{"compound": "ion-pair production in the gas phase (e + NiCl(OH) → NiCl⁺ + OH⁻ + e)", "method": "CCSD(T)//ωB97X-D3(BJ)", "remark": "not checked against measurements", "thermochemical reaction threshold ΔE(0 K) [eV]": 11.33}
{"compound": "CsCl-type NiAl Σ3 (111)[1-10] symmetric tilt boundary with interstitial F", "system": "GB solute coverage = 7.04 atoms nm⁻²", "method": "PBEsol + Landauer transport", "remark": "the same calculation in r2SCAN missed its lab check on pure metals' clean boundaries; the solute changed the boundary's structure; may not be converged", "RA_doped − RA_clean [fΩ m²]": 0.983, "RA [fΩ m²]": 1.66, "R̄ [%]": 64.3, "area-normalized Landauer conductance [×10¹⁵ S/m²]": 0.3866}